DFT results

We ran GGA-PBE on cubic AlMoNbTi in No. 216 and found that its calculated band gap is 0.00 eV.

We ran GGA-PBE on hexagonal tungsten silicide in No. 180 and found that its unit-cell parameter a is 4.614 Å, its lattice constant c is 6.646 Å, its theoretical density is 9.758 g/cm^3 and its mean NN distance is 2.579 Å. In the lab, it shows a = 4.614, c = 6.414 Å (hexagonal) and a density of 10.12 g/cm³ (CrSi2 type (C40), X-ray density).

We ran PBE+D3(BJ) on PbO in P4/nmm (on the lattice of SnO) and found that its mean NN distance is 2.276 Å and its average Pb-site bond length (4 nearest neighbors) is 2.276 Å.

When orthorhombic Hf2MoSi4Ta in No. 25 is calculated with GGA-PBEsol, the theoretical density is 9.610 g/cm^3, the mean NN distance is 2.626 Å, the unit-cell parameter a is 3.298 Å, the lattice constant b is 7.989 Å, the lattice constant c is 4.894 Å and the average Hf-site bond length (12 nearest neighbors) is 2.885 Å.